Si(100)(2×1)-F, one F atop each dimer atom, etch step F2(g) → F (on a further Si and a further Si) + F (on a further Si), with the surface's Si-Si parted (the first reaction of F2 near the Ge-Si back bond of (*Si)GeF3; once the site has reacted with 2 F2; Ge in place of the reacting Si atom), simulation cell with a 1.18 nm² cross-section parallel to the surface; r2SCAN+rVV10 (remark: not checked against measurements); reactant adsorption energy before reaction (negative means binding): -0.17 eV; ΔE from the separated reactants to the product: -5.73 eV
α-cristobalite SiO2(101) with 4.9 F per nm², etch step (*O)SiF3 + HCl(g) → *OH + SiClF3(g) (HCl breaking the last Si-O back bond; once the site has reacted with 2 HF), 1.63 nm² cell; HSE06-D3(BJ)//r2SCAN+rVV10 with a ωB97M-V cluster correction (remark: not checked against measurements); E_ads of the reactant (negative if bound): -0.25 eV; overall reaction energy (isolated reactants to isolated products): 0.50 eV; energy of the adsorbed products relative to the separated reactants: 0.08 eV; E_des of the gaseous product: 0.42 eV